With r2SCAN, we obtain for the c-BN(001)–ZrB12 interface an areal energy density of the interface of 2.72 J/m². Calculations on Mo0.75W0.25Se2 on PtSe2 with HSE06 with r2SCAN's spin-orbit shift yield a calculated energy gap of the bottom layer of 1.741 eV and a calculated energy gap of the top layer of 1.776 eV.